Crystal	Symmetry	System	Method	Shortest Ir–N separation, defect charge -3 [angstrom]	Ir off-site displacement, q = -3 [angstrom]	Shortest Ir–N separation, defect charge -4 [angstrom]	Ir off-site displacement, q = -4 [angstrom]
scandium aluminum nitride (ScAl7N8)	#8	Ir substituting for Al (IrAl), alloy with ordered site occupancy, 2a crystallographic site with 4 adjacent nitrogen atoms, 1.91 Å away on average	DD-RSH-CAM	2.02	0.60	2.14	0.73